First-principles data

| crystal | space group | functional | result |
|---|---|---|---|
| Hf₆CoAl₂ | P6̄2m | r2SCAN meta-GGA | absorption of a small sphere in water (400 to 700 nm) 14 μm²/μm³; absorption of a small sphere in water (700 to 1350 nm) 5.8 μm²/μm³ |
| Cs₂RbNpO₅ | Immm | r²SCAN shifted to the HSE06 gap | refractive index at 589 nm (along a) 1.92; refractive index at 589 nm (along b) 1.91; refractive index at 589 nm (along c) 1.94 |